Simulation summary

crystal; case; theory; remark; transition-state energy relative to the separated reactants [eV]; energy barrier with respect to the adsorbed state [eV]
amorphous HfO2 with 6.7 OH per 100 Å² of surface; "reaction [C2F3O2]* + Hf(NMe2)4 → NMe2* + [C2F3O2]Hf(NMe2)3* (Hf(NMe2)4 = tetrakis(dimethylamido)hafnium) at a full inhibitor layer of CF3COOH (bound by CF3COOH + OH* → C2O2F3* + H2O; 4.2 per nm²), less one molecule per cell,, lateral cell area: 1.19 nm²"; HSE06-D3(BJ)//r²SCAN+rVV10; "not checked against measurements; from a constrained structure, not a true saddle; one patch of a glass that a learned potential made; the constraint may raise the top"; -0.26; 0.61